Computed values

Within r2SCAN, the (100) surface of Zr3FeCu (C2/m) (3.9 Å film) is found to have a WF of 2.93 eV.